Computed values

Calculations on the (110) surface plane of orthorhombic TaW (Cmme, #67) (6.6 Å slab) with DFT (PBEsol) yield an E_surf of 3.6 J/m2.
With DFT (PBEsol), we obtain for the (010) surface plane of monoclinic CuAl3 (C2/m, #12) (4.2 Å slab) an E_surf of 1.3 J/m2.
Calculations on the (11-20) surface of CdHg2S3 (P3m1) (4.2 Å film) with PET-OMAD-S+D3(BJ) (machine-learned potential) yield an E_surf of 0.5 J/m2.
Calculations on the (11-20) surface of Zn2STe (P3m1) (8.1 Å film) with r²SCAN+D3(BJ) (remark: doubtful: it includes the strain energy of another functional's geometry) yield an E_surf of 0.3 J/m2.